Computed values

YSrO2 (space group P21/m, no. 11) | r2SCAN | net magnetic moment 0.0 μB/atom
Ti2Sc3Cs3S10 (space group Cm, no. 8) | rev-vdW-DF2 | volume 26 Å³/atom